Calculated properties

compound, symmetry, system, functional, remark, result, observed
orthorhombic TaNb2(010) slab, "Cmmm, No. 65", film thickness 20.8 Å, DFT-LDA, -, DOS within ~0.2 eV of EF 1.464 states/eV per atom, -
YCo4Sn6, I-42m, -, GGA-PBEsol, -, compression modulus 116 GPa, -
rock-salt CdO, -, "Cu replacing Cd, 1/16 substitution", HSE, "doubtful: the average over energy may be far from the value at the Fermi level itself, and can even change the other way", DOS within ~0.4 eV of EF 0.010 states/eV per atom, -
chalcopyrite AgGaS2, "I-42d, No. 122", "Zn replacing Ag, 12.5% Zn substitution", HSE, -, calculated largest Eg near the Fermi energy 1.969 eV; calculated HOMO-LUMO energy gap ΔEHL 0.000 eV, undoped AgGaS2 (I-42d): band gap = 2.62 eV (298 K)
hexagonal Y3CuGa2Al3(10-10) slab, "P-62m, No. 189", film thickness 6.0 Å, r²SCAN, -, mean NN distance 2.735 Å; film thickness (nucleus to nucleus) 4.849 Å; shortest interatomic distance 2.661 Å, -
LaCoN3, P-1, "(100) surface, 4.0 Å film", BLYP, -, conduction band minimum below the vacuum level 2.29 eV, -
Zn2NI, Pnma, "(001) surface, 11.8 Å film", r2SCAN+D3(BJ)-ATM, -, surface formation energy 0.89 J/m^2, -
trigonal YF3(0001) slab, "P-3c1, No. 165", film thickness 3.5 Å, AM05, -, conduction band minimum below the vacuum level 1.62 eV, -
Ge2Te3, P-31m, "sheet, 4 layers", r2SCAN+rVV10, -, DOS within ~0.2 eV of EF 0.349 states/eV per atom, -
tetragonal Nb3B2, "P4/mbm, No. 127", -, AM05, -, DOS within ~0.4 eV of EF 0.313 states/eV per atom, -
cubic BaSr3O4, "Pm-3m, No. 221", "P replacing O (next to 6 Sr), 1/16 substitution", GGA-PBEsol, "doubtful: differences from other cells or methods may come from unequal k-meshes, smearings or other settings", largest atomic spin magnetic moment 0.509 Bohr magnetons, -
monoclinic YHOSe(100) slab, "P21/m, No. 11", film thickness 10.3 Å, HSE, -, surface formation energy 0.47 J/m^2, -
orthorhombic K2Li4AsSb, "Pmm2, No. 25", "Cs replacing K (site 2 of 2), 1/8 substitution", DD-r2SCANH, -, calculated largest Eg near the Fermi energy 1.792 eV; calculated HOMO-LUMO energy gap ΔEHL 1.792 eV, -
InGa6Sb7, R3m, "neutral In-on-Sb antisite (site 3 of 7), 42-atom cell, from the pure elements", GGA-PBEsol, doubtful: it relaxed to a cell whose proportions differ from the given one's by over 8%, E_form 1.19 eV, -
PdS, P63/mmc, -, r²SCAN, -, DOS within ~0.4 eV of EF 0.554 states/eV per atom, -
trigonal In2AlPAs2(10-10) slab, "P-3m1, No. 164", film thickness 10.0 Å, GGA-PBEsol, -, surface formation energy 0.70 J/m^2, -